Crystal  Space group  Case  Method  Remark  Result
Hf1 La2 O6 Sr1  No. 146  P atom occupying an O lattice site (PO) (next to 1 Hf, 2 La and 1 Sr), substituted fraction x = 1/18  DFT (r2SCAN)  -  net spin moment of the cell 1 μB; largest spin moment on one atom 0.582 μB
Mn1 Ni1 Sn1(110) slab  No. 216  thickness t = 10.2 Å  hybrid DFT (HSE06)  doubtful  spin polarisation near the Fermi level -2.13 %
La1 Rh6 Sn4  No. 187  In atom occupying a Sn lattice site (InSn) (6-fold site), In doping level: 12.5%  optB88-vdW  -  density of states within about 0.4 eV of the Fermi level 0.527 states/eV per atom
Hf1 Zn3 Zr2(110) slab  No. 123  thickness t = 9.3 Å  SOGGA  -  density of states within about 0.2 eV of the Fermi level 0.919 states/eV per atom
CaLaAgSe3  P21/m  neutral Ag vacancy, 24-atom cell, from the pure elements  SCAN+rVV10  doubtful: it includes the strain energy of another functional's geometry  formation energy 0.9 eV
Fe1 Ni2 S4  No. 141  neutral missing S atom (VS), vs. pure elements, 28 atoms/cell  PET-OMat-S (machine-learned potential)  -  formation energy 2.0 eV
Ag1 Au6 Sn8(0001) slab  No. 148  thickness t = 12.5 Å  DFT (r2SCAN)  -  surface energy 0.3 J/m2
Ge2 Si3 Sn1(010) slab  No. 8  slab thickness 8.0 Å, H-passivated  rSCAN  -  ionization potential 4.7 eV
Cl2 Fr4 O1  No. 139  F atom occupying an O lattice site (FO), substituted fraction x = 1/5  DFT-PBEsol  doubtful: the moment doesn't fit the electron count, so bands are partly filled on this k-mesh  net spin moment of the cell 0.750 μB; largest spin moment on one atom 0.007 μB
Ag1 Pd2 Sr2(100) slab  No. 127  thickness t = 18.5 Å  DFT (LDA)  doubtful: it includes the strain energy of another functional's geometry  surface energy 0.9 J/m2
InBi (indium monobismuthide)  No. 129  Mn atom occupying an In lattice site (MnIn), substituted fraction x = 1/16  DFT-PBEsol  doubtful: it relaxed to a cell whose proportions differ from the given one's by over 8%  substitution energy 1.6 eV
Au4 Ba2 Ga3 Sn1  No. 21  In atom occupying an Au lattice site (InAu) (site 2 of 3), substituted fraction x = 1/12  HISS  -  density of states within about 0.4 eV of the Fermi level 0.385 states/eV per atom
Cu1 Ga1 Ge1 Zr1  No. 129  neutral H in an interstitial position (H(i)), vs. pure elements, 32 atoms/cell  MACE-MPA-0 (machine-learned potential)  -  formation energy 0.3 eV
KTaO3 (potassium metatantalate)  No. 15  neutral missing Ta atom (VTa) (6-fold site), supercell of 40 atoms  DFT-PBEsol  -  net spin moment of the cell 1 μB; largest spin moment on one atom 0.176 μB
Ru1 Si1 Ta1(010) slab  No. 11  thickness t = 3.7 Å  hybrid DFT (HSE06)  -  work function 4.5 eV
Ca1 Ni1 Rh1 Si2(100) slab  No. 119  thickness t = 5.9 Å  hybrid DFT (HSE06)  doubtful: it includes the strain energy of another functional's geometry  surface energy 1.5 J/m2
Co1 Ge1 La1 N1(100) slab  No. 129  thickness t = 3.8 Å  MACE-MPA-0 (machine-learned potential)  -  surface energy 1.1 J/m2
As2 La2 Pt1(10-10) slab  No. 194  thickness t = 7.5 Å  DFT (r2SCAN)  -  density of states within about 0.2 eV of the Fermi level 0.337 states/eV per atom
Hf2 In1 Nb2  No. 139  Al atom occupying an In lattice site (AlIn), substituted fraction x = 1/5  vdW-DF2  -  density of states within about 0.4 eV of the Fermi level 0.912 states/eV per atom
Co1 Ge2 Pd1 Si2  No. 160  Sn atom occupying a Si lattice site (SnSi) (4-fold site), substituted fraction x = 1/8  SG4  -  density of states within about 0.4 eV of the Fermi level 0.340 states/eV per atom
Al1 As2 Ga7 P6  No. 35  neutral missing Ga atom (VGa) (site 5 of 5), supercell of 32 atoms  hybrid DFT (HSE06)  -  calculated widest gap near the Fermi level 1.530 eV; calculated gap between filled and empty levels 0.000 eV
Ga2 O6 Sc1 Y1  No. 147  -  hybrid DFT (HSE06)  -  density 5.308 g/cm³; mean distance to the nearest neighbour 1.979 Å; lattice constant a 5.871 Å; lattice constant c 11.61 Å; mean distance from Y to its 7 nearest neighbours 2.313 Å; mean distance from Sc to its 7 nearest neighbours 2.219 Å
In3 Ni1 Sn2 Y3(10-10) slab  No. 189  thickness t = 19.5 Å  mBEEF  -  density of states within about 0.2 eV of the Fermi level 0.490 states/eV per atom
Cd1 Cs1 K1 Mg1 Sb2  No. 25  -  hybrid DFT (HSE06)  -  calculated band gap 0.9 eV